Calculated properties

We ran r²SCAN on the (123) surface of Be2PbSiP4 (I-4) and found that its E_surf is 0.91 J m⁻².
When Li4Ni3Sn5O16 (P1) is calculated with r2SCAN+U (remark: the crystal is unstable), the energy required to liberate one O2 molecule is -0.54 eV per molecule.
We ran r²SCAN on the (11-1) surface of SnTe5 (P2/m) and found that its E_surf is 0.17 J m⁻².
When Ba3TaAs3O (Pnma) is calculated with mBJ, the theoretical mBJ band gap is 1.62 eV.
We ran r2SCAN+rVV10 on γ-Ca2GeO4 and found that its shear elastic modulus is 48 GPa and its Young's modulus E is 124 GPa.
We ran r²SCAN on the titanium niobium carbide TiNb4C4 (I4/m) and found that its K_0 is 233 GPa.
When CuZnZrTe3 (C2/m) is calculated with r2SCAN+rVV10, the volume per atom is 26.8 A^3/atom.
When a W atom occupying a Ta lattice site in barium tantalum oxide BaTa2O6 (P-31m) is calculated with the study of a defect in HSE06 (with r2SCAN's lattice and size correction), the HSE06 donor ionization energy is 2.25 eV, the acceptor transition level of the defect above the valence band maximum (HSE06) is 4.51 eV and the depth of the deepest CTL from the closest band edge (HSE06 hybrid functional) is 2.25 eV.
When the scandium silicide Sc5Si4 (P41212) is calculated with r²SCAN, the enthalpy of formation is -0.83 eV per atom.
When the cobalt tin arsenide Co2SnAs (P21/c) is calculated with r2SCAN+rVV10, the shear elastic modulus is 83 GPa and the Young's modulus E is 209 GPa.
When the silver copper vanadium fluoride Ag11CuV12F72 (C2/m) is calculated with r²SCAN, the mass density is 3.79 g/cm³, the formation energy ΔE_cp relative to the most competing phases is 15 meV/atom and the E_coh per atom is 4.16 eV per atom.
We ran r²SCAN on interstitial He in ZrAl4C4 (P-3m1) (remark: in a cell of 54 atoms) and found that its binding energy E_b of one inserted He atom is -1.82 eV and its effective volume of one added helium atom is 3.1 Å³.
When spinel Fe2GeO4 is calculated with HSE06, the magnetization M is 0.00 Bohr magnetons per atom.
We ran r²SCAN on olivine-type Tm2ZnS4 and found that its mass density is 5.47 g/cm³ and its formation energy ΔE_cp relative to the most competing phases is 10 meV/atom. In experiments on Tm2ZnS4 (Pnma), the density is 5.42 g/cm³ (olivine type, calculated from X-ray cell).
When BaPaO3 (Pm-3m) is calculated with r²SCAN, the volume per atom is 18.1 A^3/atom.
We ran the study of adsorption in HSE06 (starting from r2SCAN's structures) on the (10-11) surface of NiAs-type RhBi and found that its hydrogen adsorption energy calculated with the HSE06 hybrid functional is -0.21 eV, its CO adsorption energy (HSE06) is -1.542 eV and its ΔE_ads(H) − ΔE_ads(CO) (HSE06) is 1.33 eV.